{"formula": "BaHAt", "sg": "P4/nmm", "case": "(100) surface, 14.2 Å film", "xc": "r2SCAN", "valence band maximum below the vacuum level [eV]": 4.70}
{"formula": "GaCl3 (gallium trichloride)", "case": "isolated sheet", "xc": "MGGAC", "valence band maximum below the vacuum level [eV]": 8.76}
{"formula": "BeCN2", "case": "(100) film, about 9 Å thick (on the ordered crystal's own axes)", "xc": "LDA", "valence band maximum below the vacuum level [eV]": 6.34}
{"formula": "Ag2GaBO4(100) surface", "sg": "I-4, no. 82", "case": "4.8 Å slab", "xc": "PBEsol", "valence band maximum below the vacuum level [eV]": 4.94}
{"formula": "Ba2SeH2(10-11) surface", "sg": "P-3m1, no. 164", "case": "10.4 Å slab", "xc": "HSE06", "valence band maximum below the vacuum level [eV]": 3.47}
{"formula": "PdTl2Br2Cl4", "sg": "I4/mmm", "case": "(101) surface, 11.3 Å film", "xc": "HSE06", "valence band maximum below the vacuum level [eV]": 7.48}
{"formula": "MgCdSSe(11-20) surface", "sg": "P3m1, no. 156", "case": "8.3 Å slab", "xc": "HSE12", "valence band maximum below the vacuum level [eV]": 7.06}
{"formula": "NiCuC4N4", "case": "V_C[0] in a sheet, periodic cell with 20 atoms", "xc": "HSE06", "valence band maximum below the vacuum level [eV]": 7.59}
{"formula": "Li6NCl3(11-20) surface", "sg": "P-3m1, no. 164", "case": "3.6 Å slab", "xc": "HSE06", "valence band maximum below the vacuum level [eV]": 3.95}
{"formula": "CdGa4Sb4S", "sg": "R3m", "case": "(11-20) surface, 6.4 Å film", "xc": "HSE06", "valence band maximum below the vacuum level [eV]": 5.16}
{"formula": "Rb2BaSn2Se4(010) surface", "sg": "C2/m, no. 12", "case": "8.5 Å slab", "xc": "PBEsol", "valence band maximum below the vacuum level [eV]": 3.82}
{"formula": "InSbSe3", "sg": "Cmc21, no. 36", "case": "isolated sheet, layer count 2", "xc": "SCAN", "valence band maximum below the vacuum level [eV]": 5.32}
{"formula": "K2BaCd2Te4", "sg": "C2/m", "case": "(010) surface, 9.2 Å film", "xc": "r2SCAN", "valence band maximum below the vacuum level [eV]": 3.99}
{"formula": "ZnInAsSe(11-20) surface", "sg": "R3m, no. 160", "case": "4.2 Å slab", "xc": "PBEsol", "valence band maximum below the vacuum level [eV]": 5.39}
{"formula": "CdZn2STe2(11-20) surface", "sg": "P3m1, no. 156", "case": "4.2 Å slab", "xc": "HSE12", "valence band maximum below the vacuum level [eV]": 6.30}
{"formula": "InGeBr3", "sg": "R-3", "case": "(10-11) surface, 12.2 Å film", "xc": "r2SCAN", "valence band maximum below the vacuum level [eV]": 5.39}
{"formula": "LuHOSe(100) surface", "sg": "P21/m, no. 11", "case": "5.1 Å slab", "xc": "HSE06", "valence band maximum below the vacuum level [eV]": 5.93}
{"formula": "ZnTe (zinc telluride)", "sg": "Pmmn, no. 59", "case": "(010) facet, 13.2 Å slab", "xc": "HSEsol", "valence band maximum below the vacuum level [eV]": 5.62, "lab value": "ZnTe (phase not stated): ionisation energy = 5.76 eV (photothreshold)"}
{"formula": "CaMnRhP2(100) surface", "sg": "I-4m2, no. 119", "case": "3.9 Å slab", "xc": "r2SCAN", "valence band maximum below the vacuum level [eV]": 3.39}
{"formula": "MgZn3SeTe3(010) surface", "sg": "Cm, no. 8", "case": "8.5 Å slab", "xc": "HSE06", "valence band maximum below the vacuum level [eV]": 6.05}
{"formula": "CdZn4Se2Te3(010) surface", "sg": "Cm, no. 8", "case": "4.2 Å slab", "xc": "HISS", "valence band maximum below the vacuum level [eV]": 6.37}
{"formula": "PdRuF6(10-10) surface", "sg": "R-3, no. 148", "case": "5.8 Å slab", "xc": "r2SCAN", "valence band maximum below the vacuum level [eV]": 7.11}
{"formula": "frankdicksonite (barium fluoride)", "case": "(110) facet, 10.9 Å slab", "xc": "HISS+SOC", "valence band maximum below the vacuum level [eV]": 8.58}
{"formula": "BaVF6(11-20) surface", "sg": "R-3, no. 148", "case": "7.4 Å slab", "xc": "PBEsol", "valence band maximum below the vacuum level [eV]": 5.60}
{"formula": "YO2", "sg": "C2/m", "case": "(010) surface, 7.4 Å film", "xc": "LAK", "valence band maximum below the vacuum level [eV]": 4.32}
{"formula": "CdZn2Se3(010) surface", "sg": "Cc, no. 9", "case": "12.3 Å slab", "xc": "r²SCAN+D4", "valence band maximum below the vacuum level [eV]": 5.91}
{"formula": "PbSnSSe", "sg": "Cm", "case": "(010) surface, 6.3 Å film", "xc": "PBEsol", "valence band maximum below the vacuum level [eV]": 4.75}
{"formula": "Pb2CdI6", "sg": "P-31m", "case": "sheet, 2 layers", "xc": "HSE12", "valence band maximum below the vacuum level [eV]": 6.99}
{"formula": "MgSnZn2O4", "sg": "Cm", "case": "(010) surface, 5.0 Å film", "xc": "HSE06", "valence band maximum below the vacuum level [eV]": 5.16}
{"formula": "CdHg2S3(100) surface", "sg": "Imm2, no. 44", "case": "8.3 Å slab", "xc": "HSE06", "valence band maximum below the vacuum level [eV]": 6.25}
{"formula": "BaSnS3(001) surface", "sg": "Pnma, no. 62", "case": "7.3 Å slab", "xc": "MS0", "valence band maximum below the vacuum level [eV]": 4.83}
{"formula": "CsBeBr3", "sg": "Cmc21", "case": "(010) surface, 21.4 Å film", "xc": "PBEsol", "remark": "doubtful: the cells may differ in a second way, such as a distortion that only some of them made, so their differences needn't come from the stated change", "valence band maximum below the vacuum level [eV]": 6.38}